Simulation summary

compound & case & functional & remark & result \\
\hline
gaseous WO2(OH)2 & name: dihydroxodioxotungsten & G0W0@ωB97X-D3(BJ)//ωB97X-D3(BJ) & not checked against measurements & ionization energy of occupied level 1, counted from the highest, degenerate levels grouped 11.4 eV; ionization energy of occupied level 2, counted from the highest, degenerate levels grouped 12.2 eV; ionization energy of occupied level 3, counted from the highest, degenerate levels grouped 12.7 eV; ionization energy of occupied level 4, counted from the highest, degenerate levels grouped 13.1 eV; ionization energy of occupied level 5, counted from the highest, degenerate levels grouped 13.4 eV; ionization energy of occupied level 6, counted from the highest, degenerate levels grouped 14.2 eV \\
gaseous Ph & name: phenyl radical & G0W0@ωB97X-D3(BJ)//ωB97X-D3(BJ) & not checked against measurements & ionization energy of occupied level 1, counted from the highest, degenerate levels grouped 9.4 eV; ionization energy of occupied level 2, counted from the highest, degenerate levels grouped 9.5 eV; ionization energy of occupied level 3, counted from the highest, degenerate levels grouped 9.6 eV; ionization energy of occupied level 4, counted from the highest, degenerate levels grouped 12.8 eV; ionization energy of occupied level 5, counted from the highest, degenerate levels grouped 12.9 eV; ionization energy of occupied level 6, counted from the highest, degenerate levels grouped 13.4 eV \\
gaseous La(NMe2)3 & name: tris(dimethylamido)lanthanum & G0W0@ωB97X-D3(BJ)//ωB97X-D3(BJ) & not checked against measurements & ionization energy of occupied level 1, counted from the highest, degenerate levels grouped 7.2 eV; ionization energy of occupied level 2, counted from the highest, degenerate levels grouped 7.7 eV; ionization energy of occupied level 3, counted from the highest, degenerate levels grouped 9.7 eV; ionization energy of occupied level 4, counted from the highest, degenerate levels grouped 10.1 eV; ionization energy of occupied level 5, counted from the highest, degenerate levels grouped 12.3 eV; ionization energy of occupied level 6, counted from the highest, degenerate levels grouped 12.6 eV \\
gaseous WO2Br & name: bromodioxotungsten & G0W0@ωB97X-D3(BJ)//ωB97X-D3(BJ) & not checked against measurements & ionization energy of occupied level 1, counted from the highest, degenerate levels grouped 9.9 eV; ionization energy of occupied level 2, counted from the highest, degenerate levels grouped 11.7 eV; ionization energy of occupied level 3, counted from the highest, degenerate levels grouped 12.0 eV; ionization energy of occupied level 4, counted from the highest, degenerate levels grouped 12.0 eV; ionization energy of occupied level 5, counted from the highest, degenerate levels grouped 12.4 eV; ionization energy of occupied level 6, counted from the highest, degenerate levels grouped 12.6 eV \\
gaseous TeOF4 & name: tetrafluorooxotellurium & G0W0@ωB97X-D3(BJ)//ωB97X-D3(BJ) & - & ionization energy of occupied level 1, counted from the highest, degenerate levels grouped 13.1 eV \\
gaseous TiO & name: titanium monoxide & G0W0@ωB97X-D3(BJ)//ωB97X-D3(BJ) & not checked against measurements & ionization energy of occupied level 1, counted from the highest, degenerate levels grouped 7.0 eV; ionization energy of occupied level 2, counted from the highest, degenerate levels grouped 8.3 eV; ionization energy of occupied level 3, counted from the highest, degenerate levels grouped 11.5 eV; ionization energy of occupied level 4, counted from the highest, degenerate levels grouped 11.5 eV; ionization energy of occupied level 5, counted from the highest, degenerate levels grouped 26.1 eV; ionization energy of occupied level 6, counted from the highest, degenerate levels grouped 26.6 eV \\
gaseous MgI & name: magnesium monoiodide & G0W0@ωB97X-D3(BJ)//ωB97X-D3(BJ) & not checked against measurements & ionization energy of occupied level 1, counted from the highest, degenerate levels grouped 7.7 eV; ionization energy of occupied level 2, counted from the highest, degenerate levels grouped 9.5 eV; ionization energy of occupied level 3, counted from the highest, degenerate levels grouped 10.6 eV; ionization energy of occupied level 4, counted from the highest, degenerate levels grouped 11.0 eV; ionization energy of occupied level 5, counted from the highest, degenerate levels grouped 20.2 eV \\
gaseous Se(OH)(OiPr) & name: hydroxo(isopropoxo)selenium & G0W0@ωB97X-D3(BJ)//ωB97X-D3(BJ) & - & ionization energy of occupied level 1, counted from the highest, degenerate levels grouped 8.8 eV; ionization energy of occupied level 2, counted from the highest, degenerate levels grouped 10.8 eV; ionization energy of occupied level 3, counted from the highest, degenerate levels grouped 11.4 eV; ionization energy of occupied level 4, counted from the highest, degenerate levels grouped 12.4 eV; ionization energy of occupied level 5, counted from the highest, degenerate levels grouped 12.9 eV; ionization energy of occupied level 6, counted from the highest, degenerate levels grouped 13.4 eV \\
gaseous Ti(OMe)4 & name: tetramethoxotitanium & G0W0@ωB97X-D3(BJ)//ωB97X-D3(BJ) & not checked against measurements & ionization energy of occupied level 1, counted from the highest, degenerate levels grouped 10.1 eV; ionization energy of occupied level 2, counted from the highest, degenerate levels grouped 10.9 eV; ionization energy of occupied level 3, counted from the highest, degenerate levels grouped 11.3 eV; ionization energy of occupied level 4, counted from the highest, degenerate levels grouped 15.0 eV; ionization energy of occupied level 5, counted from the highest, degenerate levels grouped 15.3 eV; ionization energy of occupied level 6, counted from the highest, degenerate levels grouped 15.3 eV \\
gaseous CuMe & name: methylcopper & G0W0@ωB97X-D3(BJ)//ωB97X-D3(BJ) & not checked against measurements & ionization energy of occupied level 1, counted from the highest, degenerate levels grouped 8.5 eV; ionization energy of occupied level 2, counted from the highest, degenerate levels grouped 9.9 eV; ionization energy of occupied level 3, counted from the highest, degenerate levels grouped 10.7 eV; ionization energy of occupied level 4, counted from the highest, degenerate levels grouped 13.4 eV; ionization energy of occupied level 5, counted from the highest, degenerate levels grouped 21.2 eV \\
gaseous ZnCl(hmds) & name: (bis(trimethylsilyl)amido)chlorozinc & G0W0@ωB97X-D3(BJ)//ωB97X-D3(BJ) & - & ionization energy of occupied level 1, counted from the highest, degenerate levels grouped 9.1 eV \\
gaseous WCl5(NMe3) & name: pentachloro(trimethylamine)tungsten & G0W0@ωB97X-D3(BJ)//ωB97X-D3(BJ) & not checked against measurements & ionization energy of occupied level 1, counted from the highest, degenerate levels grouped 8.2 eV; ionization energy of occupied level 2, counted from the highest, degenerate levels grouped 10.5 eV; ionization energy of occupied level 3, counted from the highest, degenerate levels grouped 10.9 eV; ionization energy of occupied level 4, counted from the highest, degenerate levels grouped 11.1 eV; ionization energy of occupied level 5, counted from the highest, degenerate levels grouped 11.2 eV; ionization energy of occupied level 6, counted from the highest, degenerate levels grouped 11.2 eV \\
gaseous SbH2Me & name: dihydrido(methyl)antimony & G0W0@ωB97X-D3(BJ)//ωB97X-D3(BJ) & - & ionization energy of occupied level 1, counted from the highest, degenerate levels grouped 9.3 eV \\
gaseous IrF2(NH2) & name: amidodifluoroiridium & G0W0@ωB97X-D3(BJ)//ωB97X-D3(BJ) & not checked against measurements & ionization energy of occupied level 1, counted from the highest, degenerate levels grouped 9.0 eV; ionization energy of occupied level 2, counted from the highest, degenerate levels grouped 9.1 eV; ionization energy of occupied level 3, counted from the highest, degenerate levels grouped 9.8 eV; ionization energy of occupied level 4, counted from the highest, degenerate levels grouped 12.5 eV; ionization energy of occupied level 5, counted from the highest, degenerate levels grouped 14.6 eV; ionization energy of occupied level 6, counted from the highest, degenerate levels grouped 14.8 eV \\
gaseous InH3(OH2) & name: aquatrihydridoindium & G0W0@ωB97X-D3(BJ)//ωB97X-D3(BJ) & - & ionization energy of occupied level 1, counted from the highest, degenerate levels grouped 10.1 eV \\
gaseous PdO(OH) & name: hydroxooxopalladium & G0W0@ωB97X-D3(BJ)//ωB97X-D3(BJ) & not checked against measurements & ionization energy of occupied level 1, counted from the highest, degenerate levels grouped 10.4 eV; ionization energy of occupied level 2, counted from the highest, degenerate levels grouped 10.4 eV; ionization energy of occupied level 3, counted from the highest, degenerate levels grouped 11.1 eV; ionization energy of occupied level 4, counted from the highest, degenerate levels grouped 11.3 eV; ionization energy of occupied level 5, counted from the highest, degenerate levels grouped 11.7 eV; ionization energy of occupied level 6, counted from the highest, degenerate levels grouped 12.5 eV \\
gaseous ScCp2(SiH3) & name: bis(cyclopentadienyl)(silyl)scandium & G0W0@ωB97X-D3(BJ)//ωB97X-D3(BJ) & not checked against measurements & ionization energy of occupied level 1, counted from the highest, degenerate levels grouped 7.7 eV; ionization energy of occupied level 2, counted from the highest, degenerate levels grouped 8.8 eV; ionization energy of occupied level 3, counted from the highest, degenerate levels grouped 9.2 eV; ionization energy of occupied level 4, counted from the highest, degenerate levels grouped 9.3 eV; ionization energy of occupied level 5, counted from the highest, degenerate levels grouped 9.4 eV; ionization energy of occupied level 6, counted from the highest, degenerate levels grouped 11.0 eV \\
gaseous NiHCl & name: chlorohydridonickel & G0W0@ωB97X-D3(BJ)//ωB97X-D3(BJ) & not checked against measurements & ionization energy of occupied level 1, counted from the highest, degenerate levels grouped 11.2 eV; ionization energy of occupied level 2, counted from the highest, degenerate levels grouped 11.3 eV; ionization energy of occupied level 3, counted from the highest, degenerate levels grouped 11.4 eV; ionization energy of occupied level 4, counted from the highest, degenerate levels grouped 11.7 eV; ionization energy of occupied level 5, counted from the highest, degenerate levels grouped 11.8 eV; ionization energy of occupied level 6, counted from the highest, degenerate levels grouped 12.3 eV \\
gaseous CoO & name: cobalt monoxide & G0W0@ωB97X-D3(BJ)//ωB97X-D3(BJ) & not checked against measurements & ionization energy of occupied level 1, counted from the highest, degenerate levels grouped 8.4 eV; ionization energy of occupied level 2, counted from the highest, degenerate levels grouped 9.7 eV; ionization energy of occupied level 3, counted from the highest, degenerate levels grouped 10.3 eV; ionization energy of occupied level 4, counted from the highest, degenerate levels grouped 10.5 eV; ionization energy of occupied level 5, counted from the highest, degenerate levels grouped 10.6 eV; ionization energy of occupied level 6, counted from the highest, degenerate levels grouped 11.9 eV \\
gaseous SnMe2(tBu) & name: (tert-butyl)dimethyltin & G0W0@ωB97X-D3(BJ)//ωB97X-D3(BJ) & not checked against measurements & ionization energy of occupied level 1, counted from the highest, degenerate levels grouped 7.3 eV; ionization energy of occupied level 2, counted from the highest, degenerate levels grouped 8.8 eV; ionization energy of occupied level 3, counted from the highest, degenerate levels grouped 9.2 eV; ionization energy of occupied level 4, counted from the highest, degenerate levels grouped 9.8 eV; ionization energy of occupied level 5, counted from the highest, degenerate levels grouped 10.1 eV; ionization energy of occupied level 6, counted from the highest, degenerate levels grouped 11.8 eV \\
gaseous CoEt(CO)4 & name: tetracarbonyl(ethyl)cobalt & G0W0@ωB97X-D3(BJ)//ωB97X-D3(BJ) & not checked against measurements & ionization energy of occupied level 1, counted from the highest, degenerate levels grouped 8.4 eV; ionization energy of occupied level 2, counted from the highest, degenerate levels grouped 9.6 eV; ionization energy of occupied level 3, counted from the highest, degenerate levels grouped 9.6 eV; ionization energy of occupied level 4, counted from the highest, degenerate levels grouped 12.4 eV; ionization energy of occupied level 5, counted from the highest, degenerate levels grouped 12.8 eV; ionization energy of occupied level 6, counted from the highest, degenerate levels grouped 14.1 eV \\
gaseous WMe4 & name: tetramethyltungsten & G0W0@ωB97X-D3(BJ)//ωB97X-D3(BJ) & not checked against measurements & ionization energy of occupied level 1, counted from the highest, degenerate levels grouped 6.9 eV; ionization energy of occupied level 2, counted from the highest, degenerate levels grouped 10.0 eV; ionization energy of occupied level 3, counted from the highest, degenerate levels grouped 10.3 eV; ionization energy of occupied level 4, counted from the highest, degenerate levels grouped 11.1 eV; ionization energy of occupied level 5, counted from the highest, degenerate levels grouped 11.4 eV; ionization energy of occupied level 6, counted from the highest, degenerate levels grouped 13.4 eV \\
gaseous Ta(NtBu)(NEtMe)3 & name: (tert-butylimido)tris(ethylmethylamido)tantalum (TBTEMT) & G0W0@ωB97X-D3(BJ)//ωB97X-D3(BJ) & not checked against measurements & ionization energy of occupied level 1, counted from the highest, degenerate levels grouped 7.7 eV; ionization energy of occupied level 2, counted from the highest, degenerate levels grouped 7.9 eV; ionization energy of occupied level 3, counted from the highest, degenerate levels grouped 8.2 eV; ionization energy of occupied level 4, counted from the highest, degenerate levels grouped 8.6 eV; ionization energy of occupied level 5, counted from the highest, degenerate levels grouped 9.0 eV; ionization energy of occupied level 6, counted from the highest, degenerate levels grouped 11.1 eV \\
gaseous Al(CF3)2 & name: bis(trifluoromethyl)aluminium & G0W0@ωB97X-D3(BJ)//ωB97X-D3(BJ) & not checked against measurements & ionization energy of occupied level 1, counted from the highest, degenerate levels grouped 9.5 eV; ionization energy of occupied level 2, counted from the highest, degenerate levels grouped 11.5 eV; ionization energy of occupied level 3, counted from the highest, degenerate levels grouped 11.9 eV; ionization energy of occupied level 4, counted from the highest, degenerate levels grouped 13.4 eV; ionization energy of occupied level 5, counted from the highest, degenerate levels grouped 14.1 eV; ionization energy of occupied level 6, counted from the highest, degenerate levels grouped 15.2 eV \\
gaseous VH2 & name: vanadium dihydride & G0W0@ωB97X-D3(BJ)//ωB97X-D3(BJ) & not checked against measurements & ionization energy of occupied level 1, counted from the highest, degenerate levels grouped 8.6 eV; ionization energy of occupied level 2, counted from the highest, degenerate levels grouped 9.2 eV; ionization energy of occupied level 3, counted from the highest, degenerate levels grouped 9.4 eV; ionization energy of occupied level 4, counted from the highest, degenerate levels grouped 9.6 eV; ionization energy of occupied level 5, counted from the highest, degenerate levels grouped 10.5 eV; ionization energy of occupied level 6, counted from the highest, degenerate levels grouped 10.8 eV \\
gaseous VH(OEt)3 & name: triethoxohydridovanadium & G0W0@ωB97X-D3(BJ)//ωB97X-D3(BJ) & not checked against measurements & ionization energy of occupied level 1, counted from the highest, degenerate levels grouped 8.0 eV; ionization energy of occupied level 2, counted from the highest, degenerate levels grouped 10.4 eV; ionization energy of occupied level 3, counted from the highest, degenerate levels grouped 10.5 eV; ionization energy of occupied level 4, counted from the highest, degenerate levels grouped 10.6 eV; ionization energy of occupied level 5, counted from the highest, degenerate levels grouped 10.6 eV; ionization energy of occupied level 6, counted from the highest, degenerate levels grouped 10.8 eV \\
gaseous AlF3(thf) & name: trifluoro(tetrahydrofuran)aluminium & G0W0@ωB97X-D3(BJ)//ωB97X-D3(BJ) & - & ionization energy of occupied level 1, counted from the highest, degenerate levels grouped 12.3 eV \\
gaseous AlMeI2 & name: diiodo(methyl)aluminium & G0W0@ωB97X-D3(BJ)//ωB97X-D3(BJ) & - & ionization energy of occupied level 1, counted from the highest, degenerate levels grouped 9.8 eV \\
gaseous CH2Ph & name: benzyl radical & G0W0@ωB97X-D3(BJ)//ωB97X-D3(BJ) & not checked against measurements & ionization energy of occupied level 1, counted from the highest, degenerate levels grouped 7.4 eV; ionization energy of occupied level 2, counted from the highest, degenerate levels grouped 9.2 eV; ionization energy of occupied level 3, counted from the highest, degenerate levels grouped 9.6 eV; ionization energy of occupied level 4, counted from the highest, degenerate levels grouped 10.6 eV; ionization energy of occupied level 5, counted from the highest, degenerate levels grouped 12.1 eV; ionization energy of occupied level 6, counted from the highest, degenerate levels grouped 12.5 eV \\